First-principles data

With TASK, we obtain for substitutional Ag (site 1 of 3) in open-framework silicon (Si24) (doped with 2.78% silver) (remark: doubtful) a net spin magnetization integrated over the cell of 0.996 μB. With r2SCAN, we obtain for MoVNbSi (space group Ama2, orthorhombic) a V/N of 14.6 Å³ per atom. Calculations on a Be dopant on an In site in chalcopyrite silver indium telluride (1 out of 8) with PET-OMAD-S (machine-learned potential) yield a substitution energy E_sub of 0.35 eV. With PBEsol, we obtain for Ga3In4Zn4Ge (space group P1, triclinic) a ρ of 7.137 g/cc, a mean nearest-neighbour distance of 2.651 Å, an a-axis lattice constant of 5.247 Å, a lattice parameter b of 6.345 Å, a c-axis length of 7.740 Å and an average distance between Ga and its 4 nearest neighbours of 2.676 Å. With HISS+SOC, we obtain for scandium niobate (ScNbO4) (space group C2/m, monoclinic) an effective mass of electrons of 0.98 m_e. With r2SCAN, we obtain for Al2CS (space group I-42d, tetragonal) a V/N of 15.2 Å³ per atom. Calculations on the neutral Pt vacancy (next to 11 Pt and 1 Te) in Pt8Te (space group I4/mmm, tetragonal) (27-atom supercell) with HSE06 yield a DOS within ~0.4 eV of EF of 0.675 states/eV per atom. Calculations on a Pd dopant on a Si site (site 1 of 2) in silica (SiO2) (space group C2/m, monoclinic) (1 out of 12) with PBEsol (remark: doubtful: it relaxed to a cell whose proportions differ from the given one's by over 8%) yield a net spin magnetization integrated over the cell of 2 μB and a largest local spin magnetic moment μ_spin of 0.799 μB. With r2SCAN, we obtain for AlCa3O (space group Pm-3m, cubic) a DOS within ~0.4 eV of EF of 0.519 states/eV per atom, a Voigt–Reuss–Hill shear modulus of 27.35 GPa, a modulus of elasticity (Hill average) of 70.35 GPa, an elastic modulus C11 of 69.19 GPa, an elastic modulus C12 of 47.72 GPa and an elastic modulus C44 of 50.15 GPa. With vdW-DF3-opt1, we obtain for Nb5Ge (space group Cmmm, orthorhombic) a DOS within ~0.4 eV of EF of 0.883 states/eV per atom. Calculations on a Ge dopant on an As site (site 1 of 2) in In8N3As5 (space group I-4m2, tetragonal) (1 out of 10) with SOGGA yield a DOS within ~0.4 eV of EF of 0.231 states/eV per atom. Calculations on a neutral Ga vacancy in InGaSSe (space group Pmn21) (32-atom cell) with PBEsol yield a computed largest energy gap near the Fermi level of 0.652 eV and a computed HOMO-LUMO gap of 0.000 eV. Calculations on InPt2Sr2 (010) (space group C2/c, monoclinic) (d_slab = 8.9 Å) with PBEsol yield a surface energy σ of 1.01 J/m². Calculations on RhTi3 (space group Cmcm, orthorhombic) with PBEsol+DMFT yield a largest lasting magnetic moment of any d shell in the paramagnetic regime of 0.183 μB, a maximum instantaneous local moment of a d shell of 1.680 μB and a quasi-particle mass in units of the bare band mass of 1.200. Calculations on Co5Ta4Sb5 (space group I-4, tetragonal) with HSE06 yield a computed largest energy gap near the Fermi level of 1.524 eV and a computed HOMO-LUMO gap of 1.524 eV. Calculations on Ti4SiCN (space group Cmc21, orthorhombic) with r2SCAN yield a V/N of 12.4 Å³ per atom. Calculations on Cs2Ca2PAs (space group P4mm) with SCAN0 yield a computed largest energy gap near the Fermi level of 3.194 eV and a computed HOMO-LUMO gap of 3.194 eV. With r2SCAN, we obtain for Ba substituting for Sr in SrCa3O4 (space group Pm-3m) (1 in 8) an a-axis lattice constant of 4.919 Å, an average of the 6 shortest interatomic distances from the doping site of 2.533 Å and a change in cell volume per atom of 1.096 %. Calculations on the neutral S vacancy (site 4 of 4) in SnPb3S4 (space group Pm, monoclinic) (32-atom supercell) with r2SCAN0 yield a computed largest energy gap near the Fermi level of 1.001 eV and a computed HOMO-LUMO gap of 1.001 eV. With HSE06, we obtain for Pt3Ba (space group R-3m, rhombohedral) (remark: doubtful: it includes the strain energy of another functional's geometry) a formation enthalpy of -0.73 eV per atom. With r2SCAN+rVV10, we obtain for a neutral Sn antisite on the Al site in Al2SnO4 (space group Ama2, orthorhombic) (42-atom supercell) (remark: doubtful) a computed largest energy gap near the Fermi level of 1.474 eV. With PBEsol, we obtain for orthorhombic indium tungstate a computed Eg of 4.45 eV. With MS1, we obtain for the neutral Nb vacancy (site 1 of 3) in Nb7SrO9 (space group P4/mmm, tetragonal) (pure-element reservoirs, 34-atom supercell) (remark: doubtful: it includes the strain energy of another functional's geometry) an energy of formation of 1.40 eV. Calculations on the (100) surface of SrCrMn2F8 (space group Cmmm) (10.5 Å film) with HSE06 (remark: not the ground state) yield a mean nearest-neighbour distance of 2.084 Å, a slab thickness between the outermost nuclei of 9.690 Å and a smallest interatomic separation of 1.937 Å.